r2SCAN gives Zr3NiO (zirconium nickel oxide) in Cmcm a F_vib including zero-point energy at 50 K of 38 meV atom⁻¹, a F_vib including zero-point energy at 100 K of 35 meV atom⁻¹, a F_vib including zero-point energy at 200 K of 20 meV atom⁻¹, a F_vib including zero-point energy at 298 K of -6 meV atom⁻¹, a F_vib including zero-point energy at 600 K of -127 meV atom⁻¹ and a F_vib including zero-point energy at 1000 K of -345 meV atom⁻¹.

r2SCAN+U gives SrCo3(PO4)3 in Imma (at 600 K) a κ_ph of 2.3 W/(m K), an isotopically pure lattice thermal conductivity of 2.3 W/(m K), a κ_L at 100 nm grain size of 1.9 W/(m K), a phonon thermal diffusivity of 0.75 mm²/s, a C_V of 3.07 MJ/(m³ K) and a C_v-weighted anharmonic phonon linewidth as % of frequency of 3.5.

r2SCAN+U predicts that Sr5Cr3O12F in P21 has a mean phonon frequency ⟨ω⟩ for Sr atoms of 131 cm⁻¹, a mean phonon frequency ⟨ω⟩ for Cr atoms of 393 cm⁻¹, a mean phonon frequency ⟨ω⟩ for O atoms of 403 cm⁻¹ and a mean phonon frequency ⟨ω⟩ for F atoms of 217 cm⁻¹.

r2SCAN gives CuHg2BSe4 in I-4 (at a temperature of 300 K) a lattice thermal conductivity along the a axis within a single 100 nm grain of 0.56 W/(m K), a lattice thermal conductivity κ_L of an individual 100 nm crystallite along the b axis of 0.56 W/(m K) and a lattice thermal conductivity κ_L of an individual 100 nm crystallite along the c axis of 0.41 W/(m K).

r2SCAN+U and HSE06 gives BaMo(BO3)2 in P-1 a highest longitudinal-optic (LO) polar mode frequency of 1427 cm⁻¹.

r2SCAN gives Ca2Sn3O8 (calcium tin oxide) in P63mc a nearest-neighbour Sn–O distance of 2.05 Å and a nearest-neighbour Ca–O distance of 2.20 Å.

r2SCAN predicts that Pu3Pb in Pm-3m has a nearest-neighbour Pu–Pb distance of 3.41 Å and a shortest Pu–Pu distance of 3.41 Å.

r2SCAN + spin-orbit coupling gives CB electrons in LaV3O9 (lanthanum vanadium oxide) in P21/m a peak thermoelectric power factor per relaxation time at 300 K of 14 ×10¹⁰ W/(m K² s), a peak thermoelectric power factor per relaxation time at 600 K of 20 ×10¹⁰ W/(m K² s) and a peak thermoelectric power factor per relaxation time at 900 K of 20 ×10¹⁰ W/(m K² s).

HSE06 + spin-orbit coupling gives electrons in Sr2Ti7O16 in R-3 (remark: The electrons are so heavy that they may hop rather than move in bands, which the calculation assumes) a thermopower at 900 K for a doping level of 1e+18 cm⁻³ of -879 uV/K, a thermopower at 900 K for a doping level of 1e+19 cm⁻³ of -680 uV/K, a thermopower at 900 K for a doping level of 1e+20 cm⁻³ of -482 uV/K and a thermopower at 900 K for a doping level of 1e+21 cm⁻³ of -282 uV/K.

r2SCAN gives NaClO4·H2O in C2/c a specific isochoric heat capacity c_v at T = 298 K of 0.988 J/(g K).

r2SCAN + spin-orbit coupling predicts that holes in SrGa2As2 in P2/m (remark: The undoped crystal's own electrons and holes change the coefficient by 10 μV/K or more up to 10¹⁹ per cm³ at 900 K, and the second set's often at heavier doping and lower temperature too. Those values hang on the gap, and on giving electrons and holes the same relaxation time. r2SCAN usually makes a gap too narrow. HSE06 gives these bands a gap of 0.83 eV) has a thermopower at 300 K for a doping level of 1e+18 cm⁻³ of 408 uV/K, a thermopower at 300 K for a doping level of 1e+19 cm⁻³ of 220 uV/K and a thermopower at 300 K for a doping level of 1e+20 cm⁻³ of 76 uV/K.

r2SCAN and HSE06 gives Gd2Ge2O7 in P1 a static dielectric constant ε_0 of 15.2.